DFT results

When CsYCd2Se4 (P3m1, no. 156) is calculated with r2SCAN, the total magnetic moment per atom is 0.00 Bohr magnetons per atom.

We ran r2SCAN on NaScGe2O6 (C2/c) and found that its D_calc is 4.13 g/cm³, its E_compound − E_competing phases is -29 meV/atom and its cohesive energy E_c is 5.42 eV/atom.